Crystal	Symmetry	Case	Method	Remark	Result
(110)-oriented intermetallic MoCo₂Al surface	P4/mmm	9.5 Å thick film	MS1	-	density of states N(E) averaged over approximately EF ± 0.2 eV 0.793 states/eV per atom
cubic Laves phase TaCr₂	-	sodium incorporated on the tantalum sublattice (NaTa), 1 of 8 replaced	MS-PBEl	-	energy of substitution 4.27 eV
K2PtH4	P42/mnm	(100) surface, 5.6 Å film	DFT-HSE06	-	electron affinity (EA) 1.25 eV
CuCo2O4	Fd-3m	neutral F interstitial, 28-atom cell	DFT-PBEsol	-	density of states N(E) averaged over approximately EF ± 0.4 eV 0.790 states/eV per atom; electron spin polarization in an energy window around EF -21.28 %; total spin magnetic moment of the cell 2.74 μB; largest local spin magnetic moment μ_spin 0.267 μB
KCuHfS3	Cmcm	neutral Cu-on-Hf antisite, 36-atom cell	DD-RSH-CAM	-	largest local spin magnetic moment μ_spin 0.785 μB
intermetallic LaY₄Al₅	P4/mmm	neutral vacancy on the yttrium sublattice (VY) (site 1 of 2), 40-atom simulation cell, with respect to the elemental phases	DFT-HSE06	doubtful: it includes the strain energy of another functional's geometry	defect formation energy 1.83 eV
Mg₂Cd₃STe₄	Cm	antimony incorporated on the magnesium sublattice (SbMg), 1 of 6 replaced	DD-PBE0	-	calculated maximum gap around the Fermi energy 1.001 eV; calculated HOMO-LUMO energy gap ΔEHL 1.001 eV; total spin magnetic moment of the cell 1 μB; largest local spin magnetic moment μ_spin 0.446 μB
(112̄0)-oriented YZrHCl surface	R3m	3.5 Å thick film	DFT-r2SCAN	-	electron work function 2.90 eV
Ca₂TeCl₂	P3̄m1	-	vdW-DF3-opt2	without LO-TO splitting	highest phonon wavenumber at q = 0 (without LO–TO splitting) 227 cm⁻¹
intermetallic MnPt₇	I4/mmm	neutral oxygen interstitial defect (Oᵢ), 32-site supercell	DFT-PBEsol	-	density of states N(E) averaged over approximately EF ± 0.4 eV 1.041 states/eV per atom; electron spin polarization in an energy window around EF 0.88 %; largest local spin magnetic moment μ_spin 3.810 μB
Ga₂Al₂NP₃	R3m	neutral vacancy on the nitrogen sublattice (VN), 32-atom simulation cell, with respect to the elemental phases	DFT-r2SCAN	-	defect formation energy 2.56 eV
Sc₄AsTe₂Se₂	C2/m	-	BEEF-vdW	-	atomic volume 25.1 Å³/atom
intermetallic Ni₅Sn₇	I4mm	indium incorporated on the tin sublattice (InSn) (site 3 of 3), 1 of 21 replaced	DFT (LDA)	-	density of states N(E) averaged over approximately EF ± 0.4 eV 0.437 states/eV per atom
intermetallic Au₄AgSn	-	(010) film, ca. 13 Å thick, in the ordered crystal's own setting	TASK	doubtful	density of states N(E) averaged over approximately EF ± 0.2 eV 0.222 states/eV per atom
SrHfB2C2	P-3m1	O substituting for C, 1 in 8	DFT-r2SCAN	-	density of states N(E) averaged over approximately EF ± 0.4 eV 0.204 states/eV per atom
zirconium telluride Zr₃Te	P4/mmm	(110) surface plane, 5.2 Å thick film	HISS	-	density of states N(E) averaged over approximately EF ± 0.2 eV 0.900 states/eV per atom
(100)-oriented intermetallic YTi₂Ir₂ surface	I4/mmm	4.2 Å thick film	DFT (LDA)	-	density of states N(E) averaged over approximately EF ± 0.2 eV 1.172 states/eV per atom
intermetallic Ca₃Au₈Sn₃	P1̄	-	vdW-DF2	-	density of states N(E) averaged over approximately EF ± 0.4 eV 0.389 states/eV per atom
Rb₂AsP₂	Fmmm	neutral antisite phosphorus on the arsenic sublattice (PAs), 50-atom simulation cell, with respect to the elemental phases	MACE-MPA-0 (machine-learned potential)	-	defect formation energy -0.18 eV
Zr5MnSb2	I4/mcm	(100) surface, 11.0 Å film	DFT-HSE06	doubtful	electron work function 3.98 eV
(112̄0)-oriented intermetallic PtAgCu₅Al surface	R3m	6.2 Å thick film	DFT-r2SCAN	-	mean nearest-neighbour (NN) spacing 2.503 angstrom; film thickness t from the outermost nuclear positions 4.468 angstrom; minimum interatomic distance 2.428 angstrom
antiperovskite Sc3InN	Pm-3m	Pb substituting for In, 1 in 7	DFT-PBEsol	-	density of states N(E) averaged over approximately EF ± 0.4 eV 0.478 states/eV per atom
Zr3NbC2N2	P-6m2	-	DFT-PBEsol	-	heat of formation -1.28 eV per atom
Cs2MoOBr5	I4mm	(100) surface, 7.5 Å film	DFT-r2SCAN	-	γ_surf 0.10 J m-2